InSi$_2$ [R-3m, No. 166], constrained to the InGa$_2$ lattice
functional: r²SCAN
⟨d$_{NN}$⟩ (Si site, 7-fold coordination): 2.809 Å